DFT results

With DFT (r2SCAN), we obtain for beryllium at the Σ5 (310)[001] symmetric tilt grain boundary in fcc copper (substituting on the most open Cu site, one solute atom per 0.81 nm²) (remark: this method missed its lab check) an E_seg vs. substitutional solute in bulk Cu (E_seg < 0: segregation favored) of 0.42 eV.